Calculated properties

Ga2AlN3 (P31m), neutral Ga vacancy (site 2 of 2), 36-atom cell, from the pure elements
functional: PET-OMat-S (machine-learned potential)
ΔEf: 7.3 eV

LiFeAl2O6 (C2/m), Mn substituting for Fe, 1 in 5
functional: r2SCAN
remark: not the ground state; doubtful: two programs disagree under PBEsol
substitution energy E_sub: -0.9 eV

(110)-oriented Mg₂Si₃O₈ surface (C2/m), d_slab = 9.4 Å
functional: HSE06
electron affinity: 2.4 eV

zirconium titanium selenide Zr₂TiSe₆ (P3̄1m), atomically thin sheet, 2-layer
functional: r2SCAN
electron affinity: 5.3 eV

Sr-Co-Ga compound SrCo₂Ga₂ (P4/nmm), (100) surface, d_slab = 4.2 Å
functional: HISS
remark: doubtful: it includes the strain energy of another functional's geometry
surface energy: -0.1 J/m^2

Mg-Pt-Ag compound Mg₄Pt₂Ag (R3̄m), (101̄1) surface, d_slab = 11.5 Å
functional: HSEsol
remark: doubtful: it includes the strain energy of another functional's geometry
surface energy: 1.3 J/m^2

Rb₂GeAs₂ (Ibam), neutral V_{As} center, 30-site supercell, all Δμ = 0 relative to the elemental phases
functional: r2SCAN
ΔEf: 1.8 eV

TiBi (P4/nmm)
functional: HSE06+D3(BJ)
average DOS within approximately ±0.2 eV of the Fermi level: 0.492 states/eV per atom
Fermi velocity averaged over the Fermi surface: 6.501 10⁵ m/s

chromium gallium titanium selenide Cr₃GaTiSe₈ (R3m), neutral Gaᵢ center, 26-atom supercell
functional: r2SCAN
largest atomic shift in the host crystal: 0.234 Å

Pd (Fm-3m), Re substituting for Pd, 12.5% Re
functional: HISS
average DOS within approximately ±0.4 eV of the Fermi level: 0.623 states/eV per atom
degree of spin polarisation around EF: 15.31 %
largest on-site spin moment: 2.332 μ_B

Mn-Co-Al compound MnCoAl₁₂ (Amm2), neutral V_{Al} center (next to 10 Al and 1 Mn), 42-site supercell, all Δμ = 0 relative to the elemental phases
functional: r2SCAN
ΔEf: 0.5 eV

CaPd4Sn2 (I4/mcm), (101) surface, 5.8 Å film
functional: HSE06
remark: doubtful: it includes the strain energy of another functional's geometry
surface energy: 1.1 J/m^2

(112̄0)-oriented ordered Ta₀.₅Nb₀.₅W₂ surface (P3̄m1), d_slab = 9.0 Å
functional: PBEsol
average DOS within approximately ±0.2 eV of the Fermi level: 0.720 states/eV per atom

Rh7Co (Fm-3m), Ag substituting for Rh (next to 12 Rh), 1 in 28
functional: HSE12s
remark: not the ground state; doubtful
total magnetization of the cell: 47.07 μ_B

Mg-Pd-Zn compound Mg₂Pd₃Zn (P4/mmm)
functional: HSE06
computed VBM–CBM gap: 0.0 eV

Ta2Ni3Zn (P63/mmc), (10-10) surface, 12.6 Å film
functional: HSE06
E_vac − EF: 4.3 eV

La-Y-Ag compound LaYAg₂ (Fm3̄m), (110) surface, d_slab = 5.2 Å
functional: r2SCAN+SOC
computed VBM–CBM gap: 0.0 eV

Li4Ga4S4Te3Se (P1)
functional: HSE06
volume: 24 Å³ per atom

Mn-Fe-Ni compound MnFe₄Ni₅ (P4/m), (110) surface, d_slab = 11.7 Å
functional: PBEsol
surface energy: 2.9 J/m^2

MgCo6P4 (P-6m2), Te substituting for P (9-fold site), 1 in 12
functional: r2SCAN+SOC
remark: doubtful: it includes the strain energy of another functional's geometry
substitution energy E_sub: 3.8 eV

rubidium lithium oxide RbLiO (Pnma), (010) surface, d_slab = 8.7 Å
functional: HSE06
computed Eg (direct): 2.436 eV

La5PAs4 (Immm)
functional: PET-OMat-S (machine-learned potential)
remark: without LO-TO splitting
ω_max(Γ): 224 cm⁻¹

VSnSe4, S substituting for Se (next to 2 Sn and 1 V) in a sheet, 4.17% S
functional: HSE06
remark: doubtful: this k-mesh is coarse for a metal
E_vac − EF: 6.1 eV

NbSn (Cmcm), (001) surface, 11.1 Å film
functional: optB88-vdW
average DOS within approximately ±0.2 eV of the Fermi level: 0.560 states/eV per atom

strontium palladium phosphide SrPdP (P2₁3)
functional: r2SCAN+SOC
average DOS within approximately ±0.4 eV of the Fermi level: 0.373 states/eV per atom

platinum nickel silicide Pt₂Ni₁₂Si₇ (P6̄), Co_{Ni} center (site 4 of 4), x_Co = 4.17%
functional: SOGGA
average DOS within approximately ±0.4 eV of the Fermi level: 0.476 states/eV per atom
degree of spin polarisation around EF: -4.64 %
total magnetization of the cell: 0.680 μ_B
largest on-site spin moment: 0.547 μ_B

Ca-Ni-Ga compound CaNi₄Ga₈ (C2/m), Pt_{Ni} center, 1-in-8 replacement
functional: r2SCAN
average DOS within approximately ±0.4 eV of the Fermi level: 0.335 states/eV per atom

W-Mo-Pt compound WMo₈Pt₃ (P2/m), neutral Pt_{Mo} center (site 4 of 5), 24-site supercell, all Δμ = 0 relative to the elemental phases
functional: r2SCAN+SOC
remark: doubtful: it includes the strain energy of another functional's geometry
ΔEf: -0.7 eV

SnSi₄C₂Ge₃ (Cm), Al_{Si} center (next to 2 C), 1-in-12 replacement
functional: PET-OMat-S (machine-learned potential)
substitution energy E_sub: -0.8 eV

Sn₃S₃Se₂Te (Cm), atomically thin sheet, 1L
functional: rVV10
remark: doubtful
E_vac − EF: 5.8 eV

indium telluride In₃Te (R3̄m), (112̄0) surface, d_slab = 6.2 Å
functional: r2SCAN
E_vac − EF: 4.0 eV

Mg2HfZn3, (101) film, about 12 Å thick ({310} on the underlying cubic axes), with In for the outermost Mg
functional: HSE12+SOC
average DOS within approximately ±0.2 eV of the Fermi level: 0.426 states/eV per atom